Crystal & System & Functional & Remark & Result \\
\hline
β-Si3N4(0001) with 6.0 OH and 6.0 NH per nm² & aniline adsorbed, 1.50 nm² cell, gas at 10 Pa & transition-state theory on optB88-vdW//r2SCAN+rVV10 & not checked against measurements; the slab has a lower form & log10 of the equilibrium fractional coverage by the intact molecule, ignoring reactions (250 °C) -5.5 \\
gaseous VF4 & name: vanadium tetrafluoride & ωB97M-V//ωB97X-D3(BJ) & not checked against measurements & anion vertical detachment energy 4.06 eV \\
gaseous NbFCl⁻ & anion of: chlorofluoroniobium & ωB97M-V//ωB97X-D3(BJ) & a ground state's spin is unsure & ground-state spin multiplicity 3 \\
NH3-assisted Si(NH2)3-NHSiH3 + H2O reaction (aqueous Si–N cleavage, silicon nitride cluster model) & 3 further explicit waters, etchant at 1 mol/L, associative path & r2SCAN-D4/SMD//B3LYP-D4 & this method missed its lab check & Gibbs energy of the reactant complex relative to the separated reactants (25 °C) 11.4 kJ/mol; Gibbs energy of the intermediate relative to the separated reactants (adduct, 25 °C) 49.2 kJ/mol; Gibbs energy of the second transition state relative to the separated reactants (Si-N breaks and H transfer, 25 °C) 50.4 kJ/mol; Gibbs energy of the product complex relative to the separated reactants (25 °C) -45.3 kJ/mol \\
gaseous SiBr2 & name: dibromosilylene & CCSD(T)//ωB97X-D3(BJ) & - & vertical ionization energy 9.67 eV; adiabatic ionization energy 9.26 eV \\
gaseous Rh(Me-amd)(CO)2 & name: dicarbonyl(N,N'-dimethylacetamidinato)rhodium & binary-encounter-Bethe (BEB) theory on Hartree-Fock orbitals with an ωB97M-V threshold & not checked against measurements; Hartree-Fock's electronic state may differ from DFT's & total electron-impact ionization cross section at 8 eV 0.0746 Å²; total electron-impact ionization cross section at 10 eV 0.501 Å²; total electron-impact ionization cross section at 12 eV 1.28 Å²; total electron-impact ionization cross section at 15 eV 3.09 Å²; total electron-impact ionization cross section at 20 eV 7.36 Å²; total electron-impact ionization cross section at 30 eV 14.9 Å² \\
gas-phase dissociative attachment (e + SbBr2(NH2) → NH2 + SbBr2⁻) & - & CCSD(T)//ωB97X-D3(BJ) & not checked against measurements; a ground state's spin is unsure & thermochemical threshold energy at 0 K 0.82 eV \\
a-SiO2 with an OH site density of 4.1 sites/nm² & reaction O-H* + HfCpCl3 → O-HfCl3* + CpH (HfCpCl3 = trichloro(cyclopentadienyl)hafnium) at a full inhibitor layer of acetic acid (bound by AcOH + OH* → C2H3O2* + H2O; 3.4 per nm²), 1.45 nm² cell & rev-vdW-DF2//r2SCAN+rVV10 & not checked against measurements; one patch of a glass that a learned potential made; the slab has a lower form & transition-state energy (relative to the separated reactants) 1.62 eV; activation barrier (from the adsorbed state) 2.40 eV; shift of the transition-state energy by the inhibitor (inhibited less uninhibited surface, each at its best site) 1.45 eV; reaction energy (from the separated reactants to the adsorbed products) -0.46 eV; reaction energy (from the separated reactants to the separated products) 0.15 eV \\
CH4 adsorbed on the Rh(211) surface & - & r2SCAN+rVV10//rev-vdW-DF2 & the same calculation in rev-vdW-DF2 missed its lab check on binding energies; the slab's lower magnetic state isn't used & harmonic free energy of adsorption at 10 Pa (200 °C) 0.52 eV; harmonic free energy of adsorption at 10 Pa (300 °C) 0.70 eV; harmonic free energy of adsorption at 10 Pa (400 °C) 0.87 eV \\
atomic F adsorbed on AlN(0001), with three F for every four top Al atoms & coverage 1.00 per nm² & HSE06-D3//r2SCAN+rVV10 & not checked against measurements; the slab has an unscreened polarization field; a bond of the surface opens & adsorption energy (negative if bound) -2.61 eV; adsorption energy (against half a free F2 molecule) -1.83 eV \\
SiH3Cl on Si-terminated h-MoSi2(10-11) & - & rev-vdW-DF2 & - & zero-point energy change on adsorption 0.02 eV; net Bader charge on the adsorbate -0.02 e; work function change on adsorption (one adsorbate per 1.07 nm²) -0.24 eV; highest harmonic wavenumber of the adsorbate 2200 cm-1 \\
amorphous InGaZnO4 of low density (5.24 g/cm³) & O atom (bonded to 1 In, 1 Ga and 1 Zn at 1.82 to 2.17 Å), defect-free, quenched sample 1 & r2SCAN with semicore states & such values missed their lab check; a learned potential made the glass & quadrupole coupling C_Q of ¹⁷O 4.84 MHz \\
the gas-phase dissociative electron attachment e⁻ + 1,3,5-C6H3F3 → C6H3F2 (SMILES Fc1c[c]cc(F)c1) + F⁻ & parent molecule: 1,3,5-trifluorobenzene & PBE0-D3(BJ)//ωB97X-D3(BJ) & not checked against measurements & thermochemical threshold energy at 0 K 2.12 eV \\
organosilicate glass (SiCOH) with CH2 as a quarter of its bridges (modelled as Si32C16O48H32) & one triplet O2 molecule, at one cell's bottleneck, in a ring of 7 Si and 7 O atoms, centred 2.43 Å from the nearest atom of the undisturbed glass, closest contact O to O 2.67 Å, at the transition state & r2SCAN+rVV10 & the glass is a bond-switching model; the search can miss sites where the gas takes an electron or reacts & harmonic wavenumber of the guest with the glass held still (highest mode) 1630 cm-1; harmonic wavenumber of the guest with the glass held still (2nd highest mode) 220 cm-1; harmonic wavenumber of the guest with the glass held still (3rd highest mode) 200 cm-1; harmonic wavenumber of the guest with the glass held still (4th highest mode) 170 cm-1; harmonic wavenumber of the guest with the glass held still (5th highest mode) 150 cm-1 \\
gaseous SiHEt & name: ethylhydridosilicon & B2GP-PLYP-D3(BJ)//ωB97X-D3(BJ) & not checked against measurements & vertical ionization energy 8.39 eV; adiabatic ionization energy 7.94 eV; anion vertical detachment energy 0.79 eV \\
Mg-substituted rutile TiO2 (8-f.u. supercell, 1 Mg_Ti, 1 oxygen vacancy) & lowest arrangement found, (101) film clamped to the lattice of IrO2, space group P1 & HSE06 on r2SCAN+rVV10 geometries & not checked against measurements; for one orientation of the dopants & calculated band gap 3.77 eV \\